DFT results

Rb2TcI6 (#225), element: I by r²SCAN+rVV10 → field gradient Vzz at I 47.79 10²¹ V/m², asymmetry η of the gradient at I 0.01, quadrupole coupling of ¹²⁷I 795.1 MHz, frequency of ¹²⁷I's highest NQR line 238.5 MHz